First-principles data

crystal & system & theory & remark & segregation energy from its most stable site in bulk Mo (negative if bound) (most stable site) [eV] \\
\hline
C-doped Σ11(332)[1$\bar{1}$0] symmetric tilt grain boundary in bcc Mo & 1.07 solute atoms/nm² & PBEsol & the same calculation in r2SCAN missed its lab check & -2.15 \\